DFT results

## Mg<sub>2</sub>SeTe [I-42d, no. 122], -2.4% biaxial strain in the (001) plane
PBE0-1/3+SOC results
calculated band gap: 4.32 eV